| compound | space group | case | method | remark | result |
|---|---|---|---|---|---|
| PbPdS2 | Imma, No. 74 | at 2 GPa | r²SCAN | - | cell length a 6.485 angstrom; lattice constant b 11.66 angstrom; lattice parameter c 4.531 angstrom; crystal density 7.323 g cm⁻³; mean nearest-neighbor separation 2.453 angstrom; shortest bond length from Pd to its first coordination sphere 2.330 angstrom |
| LiZn5O3F5 | R3m, No. 160 | - | HSE06@PBE | - | calculated band gap 3.78 eV |
| MoRe2O9 | P4/mmm, No. 123 | - | r²SCAN | - | near-Fermi-level density of states (DOS, window half-width ≈ 0.4 eV) 0.165 states/eV per atom |
| ordered Sn0.25Si0.75O2 | C2/m, No. 12 | - | HSE06@PBE | - | calculated band gap 5.47 eV |
| Si4Ge3 | C2/m, No. 12 | - | PW91 | doubtful: it includes the strain energy of another functional's geometry | formation energy from the elements 0.40 eV per atom |
| D022 VNi3 | - | - | LDA | - | near-Fermi-level density of states (DOS, window half-width ≈ 0.2 eV) 0.656 states/eV per atom; mean carrier speed at the Fermi energy 2.751 10⁵ m/s |
| BeGeCTe | I212121, No. 24 | -0.8% uniaxial deformation along [100] | r²SCAN | doubtful | near-Fermi-level density of states (DOS, window half-width ≈ 0.2 eV) 0.089 states/eV per atom |
| HfTaAlC | P-3m1, No. 164 | - | GGA-PBE | - | near-Fermi-level density of states (DOS, window half-width ≈ 0.2 eV) 0.311 states/eV per atom |